* Ga3Zr5S (P63/mcm): r2SCAN heat of formation -0.94 eV atom⁻¹
* Y8P3Se4S (R-3m): r2SCAN heat of formation -2.08 eV atom⁻¹
* Ga4NiCoY2 (Amm2): r2SCAN heat of formation -0.60 eV atom⁻¹
* Ni2Sc5Ge (I4/mcm): r2SCAN heat of formation -0.52 eV atom⁻¹
* Sn2AuZr (P4/nmm): r2SCAN heat of formation -0.38 eV atom⁻¹
* C18H10F6 (P-1): r2SCAN+rVV10 heat of formation -0.34 eV atom⁻¹
* InZrF5 (C2/c): r2SCAN heat of formation -3.35 eV atom⁻¹
* Cu4Sr2SbAs3 (P-4m2): r2SCAN heat of formation -0.57 eV atom⁻¹
* PdCuY2O6 (P21/c): r2SCAN+U heat of formation -2.35 eV atom⁻¹
* Al5Fe6V (C2/m): r2SCAN heat of formation -0.18 eV atom⁻¹
* C10H17N3O6 (P-1): r2SCAN+rVV10 heat of formation -0.26 eV atom⁻¹
* MnSO4 (Pmn21): r2SCAN+U heat of formation -1.84 eV atom⁻¹; vs measured: MnSO4 (Cmcm): formation enthalpy = -254.6 kcal/mol (298 K, evaluated from literature data)